Calculated properties

With r²SCAN-L, we obtain for ZnNi<sub>2</sub>AuSc<sub>4</sub> (space group R-3m) (remark: doubtful: it includes the strain energy of another functional's geometry) an E<sub>form</sub> of -0.50 eV per atom.
With TPSS, we obtain for Ta<sub>2</sub>S<sub>5</sub> (space group C2/c) (remark: doubtful: it includes the strain energy of another functional's geometry) an E<sub>form</sub> of -0.72 eV per atom.